DFT results

According to MACE-MPA-0 (machine-learned potential), Nb2Tl (space group I4/mmm) has a ΔE_f of 0.22 eV per atom.
At the r2SCAN+D3(BJ) level, the scandium germanide Sc2Ge (space group P-3m1) shows a ΔE_f of -0.33 eV per atom.
At the HSE06 level, Ge2S3Te (space group P3m1) shows a D(E) averaged from about 0.2 eV below to about 0.2 eV above E_F of 0.289 states/eV per atom.
At the PBEsol level, SrRu3Ga2 intermetallic (space group P6/mmm) shows a B_0 of 144 GPa.